formula  space group  functional  net magnetic moment μ [μB per atom]
La2CoTiO6  P21/c  DFT (PBE)  0.00
Hg2TeBr6  P1  r2SCAN+rVV10  0.00
Gd2CuMnO6  P21/c  DFT (PBE)  1.20
CeReSi  P4/nmm, tetragonal  DFT (PBE)  0.00